DFT results

Q: What does PBE0-D3(BJ) on r2SCAN+rVV10 geometries give for the reaction Si-Si + HF → Si-F + H-Si of one molecule with one Si-Si bond in hydrogenated amorphous silicon-carbon alloy (a-SiC:H) with 42 at.% H (model composition Si40C44H60) (at one representative 2.48 Å bond, attacked Si coordinated to 3 C and 1 Si, leaving Si coordinated to 3 C and 1 Si at 99°, 107° and 110° to that bond) (remark: barely checked against measurements; the glass is a bond-switching model; other bonds change too; probably about 0.2 eV too low, to judge by coupled cluster on molecules; the highest of 2 saddles)?
A: The saddle-point energy (isolated molecule + pristine glass taken as zero) is 1.89 eV and the barrier height from the molecule's lowest-energy configuration adjacent to the bond is 2.21 eV.

Task: estimate the HSE06-D3(BJ)//r2SCAN+rVV10 result for the reaction O-H* + MoOCl4 → O-MoOCl3* + HCl at a full inhibitor layer of bis(dimethylamino)dimethylsilane (bound by SiMe2(NMe2)2 + H* → SiC4H12N* + C2H7N; 2.1 per nm²), less one molecule per cell, on amorphous SiO2 with 4.1 OH per nm² (1.45 nm² cell) (remark: not checked against measurements; its electronic state is in doubt; one patch of a glass that a learned potential made; the reference layer relaxed to a lower form; the slab has a lower form).
Answer: E_TS relative to the separated reactants 0.22 eV and inhibitor-induced shift in transition-state energy (inhibited minus uninhibited surface, each at its best site) 0.63 eV

Task: estimate the r2SCAN+rVV10 result for the reaction RuO4 → RuO4* (in which the surface's Si-N bond parts) at a full inhibitor layer of butylamine (bound by BuNH2 → C4H11N*; 1.7 per nm²), less one molecule per cell, on amorphous Si3N4 with 4.3×10¹⁴ cm⁻² NH2 and 4.3×10¹⁴ cm⁻² NH (supercell area of 1.16 nm²) (remark: not checked against measurements; a lower path may exist; from a constrained structure, not a true saddle; its edge-sharing tetrahedra may be unusually reactive; one patch of a glass that a learned potential made; the slab has a lower form).
Answer: E_TS relative to the separated reactants 1.53 eV and inhibitor-induced shift in transition-state energy (inhibited minus uninhibited surface, each at its best site) 1.13 eV

Task: estimate the HSE06-D3(BJ)//r2SCAN+rVV10 result for the reaction O-H* + HfCl4 → O-HfCl3* + HCl at a full inhibitor layer of butylphosphonic acid (bound by BuPO3H2 + OH* → PC4H10O3* + H2O; 5.4 per nm²), less one molecule per cell, on amorphous Al2O3 surface with an OH density of 7.2 nm⁻² (supercell area of 1.11 nm²) (remark: not checked against measurements; from a constrained structure, not a true saddle; one patch of a glass that a learned potential made; the products lie above the transition state; the reference layer relaxed to a lower form; the slab has a lower form; the top may be a constrained point on the way into the layer).
Answer: E_TS relative to the separated reactants -0.39 eV and inhibitor-induced shift in transition-state energy (inhibited minus uninhibited surface, each at its best site) 1.49 eV

Q: What does rev-vdW-DF2//r2SCAN+rVV10 give for the reaction MoO2Cl2 → MoCl* + O* + O* + Cl* (in which further bonds part too) on clean W(110) (supercell area of 1.13 nm²) (remark: r2SCAN+rVV10 missed its lab check on barriers; a higher saddle may lie on the way; a lower path may exist; other bonds change too)?
A: The E_TS relative to the separated reactants is -4.37 eV and the highest barrier measured from an on-path minimum is 0.28 eV.

Q: What does optB88-vdW//r2SCAN+rVV10 give for the reaction RuO4 → RuO3* + O* at a full inhibitor layer of iodoethane (bound by EtI → C2H4* + I* + ½ H2; 2.5 per nm²), less one molecule per cell, on bare Ru(0001) (1.57 nm² cell) (remark: not checked against measurements)?
A: The E_TS relative to the separated reactants is -4.87 eV and the inhibitor-induced shift in transition-state energy (inhibited minus uninhibited surface, each at its best site) is -0.31 eV.

Task: estimate the rev-vdW-DF2 on r2SCAN+rVV10 geometries result for the reaction Zr-O + H2O → Zr-OH + H-O of one molecule with one Zr-O bond in glassy ZrSiO4 (minimum encountered when sampling such bonds) (remark: barely checked against measurements; a learned potential made the glass; probably about 0.2 eV too low, to judge by coupled cluster on molecules; the search is unsure in glasses with a metal; the attacked bond doesn't fully break).
Answer: saddle-point energy (isolated molecule + pristine glass taken as zero) -0.81 eV

Task: estimate the rev-vdW-DF2//r2SCAN+rVV10 result for the reaction [C5H4N]* + MoO2Cl2 → Cl* + [C5H4N]MoO2Cl* at a full inhibitor layer of pyridine (bound by pyridine → C5H4N* + ½ H2; 4.5 per nm²), less one molecule per cell, on clean TiN(100) surface (supercell area of 1.78 nm²) (remark: not checked against measurements; from a constrained structure, not a true saddle; the top may be a constrained point on the way into the layer).
Answer: E_TS relative to the separated reactants -0.19 eV

Q: What does HSE06-D3(BJ)//r2SCAN+rVV10 with a ωB97M-V cluster correction give for the etch step I(g) → I (on its neighbour Si), with the surface's Si-Si parted (the first reaction of I• near the Si-Si chain bond of (*Si)(*SiH)2SiI) on Si(110) with one H on each top Si atom (cell area 1.25 nm²) (remark: r2SCAN+rVV10 missed its lab check on barriers; a barrierless path may exist; another bond may react more easily; semilocal DFT tends to lower or remove radicals' barriers; without the halogen atom's spin-orbit coupling)?
A: The transition state energy with respect to the separated reactants is 0.03 eV.

Q: What does rev-vdW-DF2//r2SCAN+rVV10 give for the reaction Ru(tmm)(CO)3 → Ru(tmm)(CO)2* + CO (Ru(tmm)(CO)3 = tricarbonyl(trimethylenemethane)ruthenium) at a full inhibitor layer of ethanol (bound by EtOH + OH* → C2H5O* + H2O; 5.9 per nm²), less one molecule per cell, on amorphous HfO2 surface with an OH density of 6.7 nm⁻² (supercell area of 1.19 nm²) (remark: not checked against measurements; one patch of a glass that a learned potential made)?
A: The E_TS relative to the separated reactants is 1.94 eV, the E_TS − E_IS, with the adsorbed state as initial state (IS) is 2.44 eV, the inhibitor-induced shift in transition-state energy (inhibited minus uninhibited surface, each at its best site) is 1.05 eV, the energy of the adsorbed products relative to the separated reactants is 1.82 eV and the overall reaction energy, separated reactants to separated products is 2.18 eV.

Task: estimate the rev-vdW-DF2//r2SCAN+rVV10 result for the reaction Hf(NEtMe)4 → Hf(NEtMe)3* + NEtMe* (Hf(NEtMe)4 = tetrakis(ethylmethylamido)hafnium) at a full inhibitor layer of butanethiol (bound by BuSH → C4H9S* + ½ H2; 6.1 per nm²), less one molecule per cell, on clean Cu(111) (supercell area of 1.48 nm²) (remark: not checked against measurements; a surface atom is drawn up, over an unknown barrier; from a constrained structure, not a true saddle).
Answer: E_TS relative to the separated reactants 3.15 eV, E_TS − E_IS, with the adsorbed state as initial state (IS) 3.73 eV and inhibitor-induced shift in transition-state energy (inhibited minus uninhibited surface, each at its best site) 4.02 eV

Task: estimate the rev-vdW-DF2 on r2SCAN+rVV10 geometries result for the reaction Si-O + H2O → Si-OH + H-O of one molecule with one Si-O bond in amorphous MgSiO3 (at one 1.6 Å bond picked for a low transition state, with the attacked Si bonded to 4 O, and the leaving O to 1 Si and 3 Mg at angles of 116°, 118° and 139° to the bond) (remark: barely checked against measurements; a learned potential made the glass; other bonds change too; probably about 0.2 eV too low, to judge by coupled cluster on molecules; the search is unsure in glasses with a metal; the attacked bond doesn't fully break; counted from a lower form of the glass).
Answer: saddle-point energy (isolated molecule + pristine glass taken as zero) 0.20 eV

Task: estimate the ωB97M-V//r2SCAN+rVV10 result for the reaction O-H* + Ru(tmm)(CO)3 → O-Ru(CO)3(tmm·H)* (Ru(tmm)(CO)3 = tricarbonyl(trimethylenemethane)ruthenium) at a full inhibitor layer of trimethoxy(propyl)silane (bound by Si(nPr)(OMe)3 + H* → SiC5H13O2* + CH4O; 2.3 per nm²) on hydroxylated (-111) surface of monoclinic ZrO2, with 4.5 bridging OH groups per nm² (supercell area of 1.33 nm²) (remark: not checked against measurements; from a constrained structure, not a true saddle).
Answer: E_TS relative to the separated reactants 3.21 eV, E_TS − E_IS, with the adsorbed state as initial state (IS) 3.76 eV and inhibitor-induced shift in transition-state energy (inhibited minus uninhibited surface, each at its best site) 2.76 eV

Task: estimate the r2SCAN+rVV10 result for the reaction Al-N + H2 → Al-H + H-N of one molecule with one Al-N bond in glassy AlN (one typical site: 1.9 Å bond, attacked Al with 4 N neighbors, leaving N with 4 Al neighbors, angles to the bond 112°, 116° and 121°) (remark: barely checked against measurements; a learned potential made the glass; probably about 0.2 eV too low, to judge by coupled cluster on molecules; the search is unsure in glasses with a metal; the attacked bond doesn't fully break).
Answer: saddle-point energy (isolated molecule + pristine glass taken as zero) 2.36 eV and barrier height from the molecule's lowest-energy configuration adjacent to the bond 1.18 eV

Q: What does r2SCAN+rVV10 give for the reaction Ru(EtCp)2 → C14H17Ru* + H* (by C-H scission; Ru(EtCp)2 = bis(ethylcyclopentadienyl)ruthenium) at a full inhibitor layer of butylphosphonic acid (bound by BuPO3H2 → PC4H10O3* + ½ H2; 5.9 per nm²) on clean Mo(110) (supercell area of 1.54 nm²) (remark: not checked against measurements; a surface atom is drawn up, over an unknown barrier; an inhibitor lifts off the surface, over an unknown barrier; from a constrained structure, not a true saddle; includes a rearrangement of the surface; its electronic state is in doubt; the inhibitors move aside, over an unknown barrier)?
A: The E_TS relative to the separated reactants is 8.93 eV, the E_TS − E_IS, with the adsorbed state as initial state (IS) is 9.48 eV and the inhibitor-induced shift in transition-state energy (inhibited minus uninhibited surface, each at its best site) is 12.02 eV.

Q: What does r2SCAN+rVV10 give for the reaction Si-O + HF → Si-F + H-O of one molecule with one Si-O bond in phosphosilicate glass with one P to eight Si (modelled as Si32P4O74) (at one 1.6 Å bond picked as typical, with the attacked Si bonded to 4 O, and the leaving O to 2 Si at an angle of 156° to the bond) (remark: barely checked against measurements; the glass is a bond-switching model; probably about 0.2 eV too low, to judge by coupled cluster on molecules)?
A: The saddle-point energy (isolated molecule + pristine glass taken as zero) is 1.18 eV and the barrier height from the molecule's lowest-energy configuration adjacent to the bond is 1.71 eV.